Simulation summary

Fe₂Ti₃Zr₆Hf₃Se₄ in P31m, #157, under an applied pressure of 1.5 GPa by r2SCAN+rVV10 → density of electronic states g(E) within roughly 0.4 eV on either side of the Fermi level 0.706 states/eV per atom
Hf2Ir2Zn in P4/mbm by DFT-r2SCAN → mass density 14.94 g/cm³, average distance from each atom to its closest neighbor 2.726 Å, a-axis length 7.592 Å, unit cell dimension c 3.111 Å, average nearest-neighbor distance at the 9-coordinate Ir site 2.799 Å